1. Ru₂AgNiAl₄ (P4mm, no. 99): HSE06 hybrid DFT V/N 13.6 Å3/atom
2. PbHg₂S₂Se (C2, no. 5): rev-vdW-DF2 calculated E_gap 0.96 eV
3. TiReSe4 (P2/m), on the lattice of TiMnSe4: vdW-DF density of states N(E) averaged over approximately EF ± 0.2 eV 0.595 states/eV per atom
4. Mn₂Ga₃ (P-3m1, no. 164), magnetic ordering: ferromagnetic: DFT (PBEsol) density of states N(E) averaged over approximately EF ± 0.4 eV 0.701 states/eV per atom, spin polarization near the Fermi level 19.26 %, maximum local spin moment 1.637 μ_B
5. YRh2GaGe (P4/nmm): AM05 density of states N(E) averaged over approximately EF ± 0.2 eV 0.609 states/eV per atom
6. C₂As₂F₁₂N₂Te₄ (P2₁/c, no. 14), at p = 2 GPa: DSH calculated Eg (direct) 2.960 eV
7. InAl₄As₄Sb (I-4m2, no. 119): vdW-DF3-opt1 harmonic mean of the directional hole effective masses 0.164 m0
8. HgMgSe₂ (R3m, no. 160), lattice fixed to that of HgMgS₂: DFT (PBEsol) (remark: without LO-TO splitting) highest optical phonon frequency at Γ 349 cm-1
9. SnB₂O₃F₂ (P31m, no. 157): DD-RSH-CAM calculated Eg (direct) 7.282 eV
10. cubic PbVO₃: mBEEF density of states N(E) averaged over approximately EF ± 0.2 eV 0.317 states/eV per atom, spin polarization near the Fermi level 100 %, maximum local spin moment 1.127 μ_B
11. 1T''-vanadium ditelluride (C2/m, no. 12): BEEF-vdW (remark: doubtful: it includes the strain energy of another functional's geometry) E_f -0.28 eV per atom
12. Ta₃NbW₂C₃ (P3m1, no. 156), P3m1 chemical order, 12% hetero-pairs: DFT (PBEsol) ΘD (elastic) 458.9 K
13. VMoNbS₆ (Cm, no. 8): rev-vdW-DF2 E_f -1.09 eV per atom
14. Au4SnSb (P4mm): r2SCAN meta-GGA minimum optical phonon frequency ω_min at the Γ point (imaginary modes negative) 27.26 cm-1
15. Si₂H₂Cl₄ (P2₁/c, no. 14): RS-DDH calculated Eg (direct) 7.440 eV
16. MnAg₂ (C2/m, no. 12): PBEsol+DMFT calculated E_gap 0.00 eV
17. V₃S₄Se₂ (P3m1, no. 156): rVV10 density of states N(E) averaged over approximately EF ± 0.2 eV 0.424 states/eV per atom, spin polarization near the Fermi level -38.59 %, maximum local spin moment 0.856 μ_B
18. trifluoroiodomethane (CIF₃) (Cmc2₁, no. 36), biaxially strained by -1.5% in the (010) plane: HSEsol calculated Eg (direct) 4.596 eV
19. chalcopyrite magnesium germanium arsenide, at p = 0.5 GPa: vdW-DF2 bulk modulus B 45 GPa
20. Ag₂Ge₃ (P6₃/mmc, no. 194): r2SCAN meta-GGA (remark: doubtful: it relaxed to a cell whose proportions differ from the given one's by over 8%) V/N 20.2 Å3/atom
21. Cd₂HfZrN₄ (P2/m, no. 10), lattice fixed to that of Mg₂HfZrN₄: r2SCAN meta-GGA modulus of rigidity (Hill average) 123.2 GPa, Young's modulus (Voigt–Reuss–Hill average) 327.1 GPa, νH 0.327, polycrystalline longitudinal sound velocity 6.897 km/s, vt (polycrystal) 3.497 km/s
22. strontium hafnium sulfide (SrHfS₃) (R-3, no. 148): MACE-MPA-0 (machine-learned potential) E_f -1.79 eV per atom
23. La₂Sb₄O₈BrCl (I4/mmm, no. 139): M06-SX calculated E_gap 1.57 eV
24. Ti5Ta (Amm2): RPA@r2SCAN E_f 0.06 eV per atom